compound	space group	system	method	remark	result
monoclinic HfO2	-	point defect Cr_{Hf}, total magnetization (μB): 1 for q = +1, 2 for q = 0	DFT-r2SCAN	such values missed their lab check	effective phonon energy (charge +1, along the +1/0 configuration coordinate) 28 meV; relaxation energy (charge 0, from the geometry of charge +1) 1.05 eV; Huang Rhys factor (charge 0, from the geometry of charge +1) 30; effective phonon energy (charge 0, along the +1/0 configuration coordinate) 29 meV; emission width at 0 K (electron capture at charge +1) 0.52 eV
Al3Sc	Pm-3m, #221	point defect Zn_{Sc}	r2SCAN + defect scattering theory	not checked against measurements	residual resistivity in the dilute limit 19.7 μΩ cm per at.%
free-standing (010) slab of polar orthorhombic (Pca21) Hf0.5Zr0.5O2 with 6 cation layers	-	polar axis: c, ordering: alternate Hf/Zr planes, surface substitution: O → NH, count on each face: 1 per 27 Å² cell	HSE06 on r2SCAN+rVV10 geometries	this method missed its lab check; sensitive to the arrangement of H; the k-mesh can miss a band edge	ionisation energy (from the bulk band edge, face with the higher vacuum level) 7.63 eV; ionisation energy (from the bulk band edge, face with the lower vacuum level) 7.60 eV
Sc-doped layered hexagonal GaN (33.3% of cation sites, layers held flat)	-	+2% biaxial strain relative to the wurtzite phase's (0001) plane, one Ga32Sc16N48 SQS cell	r2SCAN+rVV10	-	volume per cation site 22.99 Å³; c/a ratio 1.393; mean in-plane stress (positive if tensile) -10.2 GPa
bare GaN (10-10) substrate	-	C atom (in C2H5S; bonded to 2 H, C and S) of reacted EtSH (split into C2H5S (on Ga) and H (on N)), surface coverage 1.01 nm⁻²	r2SCAN ΔSCF on r2SCAN+rVV10 geometries	its lab check passed, but had no case like this; other products may be lower	core-level C 1s binding energy (from the vacuum level of the adsorbate-free surface, calibrated to one measured line) 289.79 eV
W on Se's site in free-standing monolayer WSSe (Janus 2H)	-	-	rev-vdW-DF2	such values missed their lab check	transition level above valence band (0/-1) 1.65 eV; transition level below conduction band (0/-1) 0.09 eV; transition level relative to the vacuum level (0/-1) -3.99 eV
a free-standing (110) film of 3 cation layers cut from cubic (fluorite, Fm-3m) CeO2	-	bare	r2SCAN+rVV10	this method missed its lab check	change from the bulk in the spacing between cation layers 1 and 2 (counted from the surface, mean of both faces) -6.4 %
gaseous SiMe2(CF3)	-	name: dimethyl(trifluoromethyl)silicon	ωB97M-V//ωB97X-D3(BJ)	not checked against measurements	vertical ionization energy 8.20 eV; adiabatic ionization energy 7.12 eV; vertical electron affinity 1.08 eV; anion vertical detachment energy 2.38 eV
bare Ru(0001)	-	ordered monolayer of the thiol C12H23F3S (R-SH → RS* + ½ H2, R = 12,12,12-trifluorododecyl), 3.17 molecules per nm², 1 per cell	rev-vdW-DF2	-	number of gauche bonds in the tails 0 per cell; mean number of bonds to the surface 2 per molecule; mean bond length from the molecule's S to the surface's Ru 2.37 Å
amorphous GaZnO_x (Ga/Zn = 2/1)	-	Zn atom (bonded to 4 O; 2.66 Å from the defect) at interstitial H (charge -1; as a hydroxyl; nearest metals Zn at 2.6 Å, Zn at 2.6 Å, Zn at 2.6 Å, Zn at 2.7 Å and Zn at 2.7 Å)	DFT-r2SCAN	such values missed their lab check; a learned potential made the glass; metals trap two of the electrons, and in HSE06 such forms are almost never as stable as charge +1; includes a lasting rearrangement of the glass	quadrupole coupling C_Q of ⁶⁷Zn 16.1 MHz; field-gradient asymmetry η 0.64
Ge–Y pair (neutral atoms, isolated)	-	energetically lowest electronic state obtained	scalar-relativistic r2SCAN	-	energy of the next electron configuration found above the lowest (2 Å apart) 0.69 eV; energy of the next electron configuration found above the lowest (2.2 Å apart) 0.19 eV
gaseous RhF2⁺	-	triplet, cation of: rhodium difluoride	PBE0-D3(BJ)//ωB97X-D3(BJ)	-	electronic energy of the quintet relative to the triplet 0.39 eV